Computed values

LAK on r2SCAN geometries run on a-InGaZnO4 obtained at a quenching rate of 270 K ps⁻¹, O atom (neighbours Zn at 1.98 Å (which has 4 O), In at 2.04 Å (5 O), Zn at 2.10 Å (4 O), Zn at 2.11 Å (4 O); 2.33 Å from the defect) at interstitial H (charge 0; as H on metal; nearest metals Zn at 1.7 Å, Ga at 2.4 Å, Zn at 2.5 Å, Ga at 2.8 Å and In at 3.0 Å) (remark: a learned potential made the glass; the structure isn't a minimum in HSE06; this form is never the stable one in HSE06) finished: isotropic ¹⁷O hyperfine coupling = -52.1 MHz, principal ¹⁷O hyperfine value (smallest in size) = -29.4 MHz, principal ¹⁷O hyperfine value (middle in size) = -29.8 MHz, principal ¹⁷O hyperfine value (largest in size) = -97.0 MHz